Computed values

With mBEEF, we obtain for Cu4Pd2AuSn (space group Amm2) (remark: doubtful: it includes the strain energy of another functional's geometry) a ΔH_mix relative to Cu₆AuSn (P6̄m2) and Pd₆AuSn (P6̄m2) of -83.16 meV per atom.